Computed values

2H-tungsten disulphide [P6_3/mmc, No. 194], V_{S}-C_{S}, 2H polytype, at the measured lattice, charge 0, atom: W with 1 C at 1.97 Å and 4 S at 2.37 to 2.39 Å, 2.0 Å from the defect; r2SCAN ΔSCF (remark: such values missed their lab check, which had only other elements); W 4f binding energy shift with respect to the pristine bulk: -0.16 eV; initial-state component of the tungsten 4f XPS chemical shift, referenced to the defect-free host: -0.11 eV; final-state relaxation contribution to the W 4f BE shift from the perfect-lattice value: -0.05 eV
indium gallium zinc oxide [P2/m, No. 10], V_{Zn}-W_{In}, Ga and Zn ordered in rows, charge +1, on the In site with 6 O at 2.17 to 2.23 Å, atom: W with 7 O at 1.82 to 2.39 Å, part of the defect; PBEsol ΔSCF on r2SCAN geometries (remark: such values missed their lab check, which had only other elements; less sure, as charge may have moved towards the hole); W 4f core-level binding energy shift relative to substitutional W on the Ga site in charge state +3: -0.71 eV
2H-tungsten(IV) selenide, H_{i}-O_{Se}, 2H polytype, at the measured lattice, charge -1, atom: W with 1 O at 2.21 Å and 5 Se at 2.52 to 2.57 Å, 2.2 Å from the defect; r2SCAN ΔSCF (remark: such values missed their lab check, which had only other elements); W 4f binding energy shift with respect to the pristine bulk: -0.36 eV; initial-state component of the tungsten 4f XPS chemical shift, referenced to the defect-free host: -0.26 eV; final-state relaxation contribution to the W 4f BE shift from the perfect-lattice value: -0.10 eV